Relaxed structures from a DFT study of MoF5 adsorbed on Mo(110) precovered with 10.7 Si per nm²

They can include metastable forms and reference structures, such as a clean host or a free molecule. Learned potentials proposed many of the starting structures, and made any amorphous part.

A slab (F5Mo65Si12, net moment 1.8 μB), relaxed in rev-vdW-DF2 with the first 32 atoms held:
82
Lattice="10.9074 0 0 -3.6358 10.2836 0 0 0 25" pbc="T T F"
Mo 0 0 6
Mo 2.727 0 6
Mo 5.454 0 6
Mo 8.181 0 6
Mo -0.909 2.571 6
Mo 1.818 2.571 6
Mo 4.545 2.571 6
Mo 7.272 2.571 6
Mo -1.818 5.142 6
Mo 0.909 5.142 6
Mo 3.636 5.142 6
Mo 6.363 5.142 6
Mo -2.727 7.713 6
Mo 0 7.713 6
Mo 2.727 7.713 6
Mo 5.454 7.713 6
Mo 0.909 1.285 8.226
Mo 3.636 1.285 8.226
Mo 6.363 1.285 8.226
Mo 9.089 1.285 8.226
Mo 0 3.856 8.226
Mo 2.727 3.856 8.226
Mo 5.454 3.856 8.226
Mo 8.181 3.856 8.226
Mo -0.909 6.427 8.226
Mo 1.818 6.427 8.226
Mo 4.545 6.427 8.226
Mo 7.272 6.427 8.226
Mo -1.818 8.998 8.226
Mo 0.909 8.998 8.226
Mo 3.636 8.998 8.226
Mo 6.363 8.998 8.226
Mo 2.735 0.003 10.418
Mo 8.174 0.011 10.436
Mo 9.989 2.561 10.434
Mo 6.364 5.151 10.431
Mo -2.721 7.703 10.424
Mo 0.011 7.694 10.436
Mo 2.727 7.701 10.426
Mo 5.464 7.727 10.429
Mo 0.001 0.009 10.484
Mo 5.451 0.003 10.483
Mo 1.813 2.571 10.458
Mo 4.536 2.565 10.46
Mo 7.257 2.579 10.476
Mo -1.813 5.127 10.491
Mo 0.921 5.143 10.461
Mo 3.646 5.138 10.494
Mo -1.769 8.967 12.546
Mo 3.57 1.274 12.637
Mo 9.047 1.318 12.622
Mo 0.044 3.792 12.599
Mo 5.512 3.834 12.633
Mo 7.246 6.469 12.608
Mo 3.678 8.976 12.557
Mo 0.902 1.261 12.735
Mo 8.169 3.847 12.725
Mo 1.805 6.475 12.692
Mo 4.578 6.467 12.681
Mo 0.886 8.974 12.677
Mo 6.367 9.011 12.727
Mo 6.352 1.264 12.81
Mo 2.738 3.873 12.794
Mo -0.931 6.425 12.754
Si 4.511 2.625 14.498
Si 0.621 5.2 14.495
Si 9.912 2.714 14.613
Si 6.158 5.258 14.603
Si -2.803 7.983 14.623
Si -1.104 10.203 14.648
Si 4.422 10.198 14.605
Si 3.417 5.588 14.74
Si 2.628 8.023 14.675
Si 4.987 0.04 14.799
Si 8.554 5.582 14.832
Si 10.428 0.324 14.855
F 4.373 2.844 16.134
F 0.711 5.197 16.141
Mo 3.049 4.746 17.056
F 2.032 3.191 17.21
F 4.747 4.841 17.807
F 2.387 6.261 17.903

A slab (F5Mo65Si12, net moment 2 μB), relaxed in rev-vdW-DF2 with the first 32 atoms held:
82
Lattice="10.9074 0 0 -3.6358 10.2836 0 0 0 25" pbc="T T F"
Mo 0 0 6
Mo 2.727 0 6
Mo 5.454 0 6
Mo 8.181 0 6
Mo -0.909 2.571 6
Mo 1.818 2.571 6
Mo 4.545 2.571 6
Mo 7.272 2.571 6
Mo -1.818 5.142 6
Mo 0.909 5.142 6
Mo 3.636 5.142 6
Mo 6.363 5.142 6
Mo -2.727 7.713 6
Mo 0 7.713 6
Mo 2.727 7.713 6
Mo 5.454 7.713 6
Mo 0.909 1.285 8.226
Mo 3.636 1.285 8.226
Mo 6.363 1.285 8.226
Mo 9.089 1.285 8.226
Mo 0 3.856 8.226
Mo 2.727 3.856 8.226
Mo 5.454 3.856 8.226
Mo 8.181 3.856 8.226
Mo -0.909 6.427 8.226
Mo 1.818 6.427 8.226
Mo 4.545 6.427 8.226
Mo 7.272 6.427 8.226
Mo -1.818 8.998 8.226
Mo 0.909 8.998 8.226
Mo 3.636 8.998 8.226
Mo 6.363 8.998 8.226
Mo 2.719 0.015 10.442
Mo 8.188 0.001 10.416
Mo 4.528 2.574 10.442
Mo 7.262 2.561 10.444
Mo 6.377 5.143 10.432
Mo 0.006 7.725 10.444
Mo 2.728 7.706 10.416
Mo 5.47 7.701 10.418
Mo 8.184 7.699 10.433
Mo 0.006 0.002 10.486
Mo 5.447 0.005 10.486
Mo 1.798 2.585 10.489
Mo 9.996 2.563 10.458
Mo -1.796 5.126 10.491
Mo 0.916 5.147 10.458
Mo 3.636 5.136 10.486
Mo 3.593 1.316 12.626
Mo 9.024 1.264 12.62
Mo 5.503 3.816 12.574
Mo 7.242 6.449 12.646
Mo 1.816 6.496 12.62
Mo -1.763 8.965 12.573
Mo 3.674 8.971 12.551
Mo 6.349 1.273 12.725
Mo 0.046 3.824 12.715
Mo 8.165 3.848 12.719
Mo -0.906 6.445 12.719
Mo 4.566 6.45 12.678
Mo 0.917 9.015 12.725
Mo 6.349 8.97 12.678
Mo 0.901 1.273 12.81
Mo 2.736 3.868 12.81
Si 9.807 2.612 14.513
Si 0.806 5.31 14.513
Si 4.572 2.7 14.607
Si 6.09 5.158 14.646
Si 2.776 7.882 14.643
Si 8.075 7.964 14.646
Si -1.021 10.215 14.607
Si 4.402 10.181 14.643
Si 8.638 5.461 14.749
Si 10.493 0.031 14.795
Si 3.468 5.522 14.795
Si 5.001 0.32 14.852
F 9.462 2.77 16.14
F 0.542 5.582 16.14
Mo -1.506 4.921 17.157
F 7.736 4.397 17.807
F -1.568 6.665 17.808
F -0.124 3.945 17.937

A slab (F5Mo65Si12, net moment 1.8 μB), relaxed in rev-vdW-DF2 with the first 32 atoms held:
82
Lattice="10.9074 0 0 -3.6358 10.2836 0 0 0 25" pbc="T T F"
Mo 0 0 6
Mo 2.727 0 6
Mo 5.454 0 6
Mo 8.181 0 6
Mo -0.909 2.571 6
Mo 1.818 2.571 6
Mo 4.545 2.571 6
Mo 7.272 2.571 6
Mo -1.818 5.142 6
Mo 0.909 5.142 6
Mo 3.636 5.142 6
Mo 6.363 5.142 6
Mo -2.727 7.713 6
Mo 0 7.713 6
Mo 2.727 7.713 6
Mo 5.454 7.713 6
Mo 0.909 1.285 8.226
Mo 3.636 1.285 8.226
Mo 6.363 1.285 8.226
Mo 9.089 1.285 8.226
Mo 0 3.856 8.226
Mo 2.727 3.856 8.226
Mo 5.454 3.856 8.226
Mo 8.181 3.856 8.226
Mo -0.909 6.427 8.226
Mo 1.818 6.427 8.226
Mo 4.545 6.427 8.226
Mo 7.272 6.427 8.226
Mo -1.818 8.998 8.226
Mo 0.909 8.998 8.226
Mo 3.636 8.998 8.226
Mo 6.363 8.998 8.226
Mo 2.734 0.018 10.446
Mo -0.903 2.565 10.421
Mo 1.818 2.576 10.449
Mo 4.542 2.564 10.431
Mo 7.274 2.556 10.422
Mo 6.367 5.145 10.428
Mo 0.908 5.155 10.434
Mo 2.716 7.709 10.439
Mo 4.557 10.276 10.432
Mo -1.816 5.144 10.481
Mo 3.634 5.145 10.489
Mo -0.006 7.719 10.464
Mo 5.455 7.712 10.459
Mo 8.169 7.698 10.451
Mo -3.618 10.273 10.499
Mo 1.819 10.278 10.497
Mo 3.594 1.325 12.646
Mo 9.026 1.329 12.574
Mo 0.056 3.823 12.56
Mo 5.491 3.822 12.562
Mo 1.785 6.463 12.616
Mo -1.741 8.964 12.591
Mo 3.712 8.962 12.575
Mo 6.359 1.291 12.717
Mo 8.156 3.836 12.673
Mo 2.737 3.862 12.736
Mo 4.547 6.414 12.741
Mo 7.214 6.43 12.651
Mo 0.896 1.295 12.768
Mo -0.909 6.402 12.78
Mo 0.925 9.001 12.772
Mo 6.379 9.018 12.816
Si -2.651 7.765 14.482
Si 2.541 0.022 14.595
Si 4.521 2.77 14.647
Si 9.874 2.838 14.6
Si 6.23 5.038 14.649
Si 0.782 5.088 14.592
Si 2.707 7.886 14.606
Si 4.313 10.267 14.639
Si 5.083 0.387 14.806
Si 10.354 0.441 14.757
Si 8.689 5.161 14.789
Si 3.159 5.492 14.852
F -2.458 7.946 16.135
F -0.034 0.324 16.376
Mo -1.601 9.964 17.105
F 2.516 1.412 17.581
F 0.041 9.203 17.567
F -2.833 9.204 18.277

A slab (F5Mo65Si12, net moment 1.9 μB), relaxed in rev-vdW-DF2 with the first 32 atoms held:
82
Lattice="10.9074 0 0 -3.6358 10.2836 0 0 0 25" pbc="T T F"
Mo 0 0 6
Mo 2.727 0 6
Mo 5.454 0 6
Mo 8.181 0 6
Mo -0.909 2.571 6
Mo 1.818 2.571 6
Mo 4.545 2.571 6
Mo 7.272 2.571 6
Mo -1.818 5.142 6
Mo 0.909 5.142 6
Mo 3.636 5.142 6
Mo 6.363 5.142 6
Mo -2.727 7.713 6
Mo 0 7.713 6
Mo 2.727 7.713 6
Mo 5.454 7.713 6
Mo 0.909 1.285 8.226
Mo 3.636 1.285 8.226
Mo 6.363 1.285 8.226
Mo 9.089 1.285 8.226
Mo 0 3.856 8.226
Mo 2.727 3.856 8.226
Mo 5.454 3.856 8.226
Mo 8.181 3.856 8.226
Mo -0.909 6.427 8.226
Mo 1.818 6.427 8.226
Mo 4.545 6.427 8.226
Mo 7.272 6.427 8.226
Mo -1.818 8.998 8.226
Mo 0.909 8.998 8.226
Mo 3.636 8.998 8.226
Mo 6.363 8.998 8.226
Mo 2.735 0.003 10.418
Mo 8.174 0.011 10.435
Mo 9.989 2.561 10.434
Mo 6.364 5.151 10.43
Mo -2.721 7.703 10.424
Mo 0.011 7.694 10.437
Mo 2.726 7.7 10.426
Mo 5.464 7.726 10.429
Mo 0.001 0.009 10.484
Mo 5.451 0.003 10.483
Mo 1.813 2.571 10.458
Mo 4.536 2.565 10.46
Mo 7.257 2.579 10.476
Mo -1.813 5.127 10.491
Mo 0.921 5.143 10.461
Mo 3.646 5.137 10.494
Mo -1.769 8.967 12.546
Mo 3.57 1.274 12.636
Mo 9.047 1.318 12.622
Mo 0.045 3.792 12.6
Mo 5.513 3.834 12.634
Mo 7.247 6.47 12.607
Mo 3.678 8.976 12.557
Mo 0.902 1.261 12.735
Mo 8.169 3.847 12.724
Mo 1.804 6.475 12.693
Mo 4.578 6.468 12.681
Mo 0.887 8.974 12.678
Mo 6.367 9.011 12.726
Mo 6.353 1.263 12.809
Mo 2.738 3.873 12.795
Mo -0.931 6.425 12.754
Si 4.513 2.622 14.497
Si 0.618 5.201 14.497
Si 9.912 2.713 14.613
Si 6.16 5.258 14.603
Si -2.803 7.983 14.623
Si -1.103 10.203 14.648
Si 4.424 10.197 14.604
Si 3.419 5.588 14.741
Si 2.63 8.023 14.676
Si 4.987 0.043 14.798
Si 8.555 5.582 14.831
Si 10.429 0.322 14.854
F 4.377 2.847 16.135
F 0.709 5.202 16.142
Mo 3.073 4.742 17.061
F 2.045 3.196 17.22
F 4.775 4.839 17.803
F 2.405 6.254 17.909
